Compound  System  Method  Remark  Decimal log of the ratio of uptake rates on TiN(100) and on SiO2 at 150 °C  Decimal log of the ratio of uptake rates on TiN(100) and on SiO2 at 250 °C  Decimal log of the ratio of uptake rates on TiN(100) and on SiO2 at 350 °C
bare TiN(100) versus amorphous SiO2 with 4.1 OH per nm²  initial uptake of bis(tert-butylimido)bis(dimethylamido)molybdenum after the inhibitor aniline (100 Pa; a layer with a one-molecule gap in each cell wherever it stays), 10 Pa precursor partial pressure  transition-state theory on optB88-vdW//r2SCAN+rVV10 (no better than guessing on published processes)  r2SCAN+rVV10 missed its lab check on sticking probabilities; first steps on ideal surfaces, not a film's selectivity; one patch of a glass that a learned potential made; the slab has a lower form; this approach missed its lab check on selectivity; uptake on SiO2 may be too high; uptake on TiN(100) is rough  -22.9  -19.8  -17.7